DFT results

According to TASK, the oxygen vacancy near the interface between Al2O3 and As-terminated GaAs(001) (d = 2.2 Å from interface 1 (upper As-terminated GaAs(001)/a-Al2O3 interface) into amorphous Al2O3, coordinated by 4 Al) (remark: one site in one model; a metastable level in HSE06; a nearby site is lower; a lower state of another sort isn't counted; includes a wider rearrangement of the stack; not converged with the cell's size; a lower structure may be missing; the same calculation in HSE06 missed its lab check) has a +2/+1 CTL relative to the GaAs VBM of 0.46 eV.
According to HISS, a Ga vacancy near the interface of HfO2 on GaAs(110) (3.3 Å into the GaAs from interface 2, the lower (110) face of GaAs against HfO2, at a site bonded to 4 As) (remark: one site in one model; one charge is only metastable; the defect moves or rebonds away from this site; includes a wider rearrangement of the stack; not converged with the cell's size; the same calculation in HSE06 missed its lab check) has a +2/+1 CTL relative to the GaAs VBM of -0.01 eV.